At the MACE-MPA-0 (machine-learned potential) level, Sc₈SnBi₃ [I4mm, #107] shows a formation energy of -0.55 eV per atom.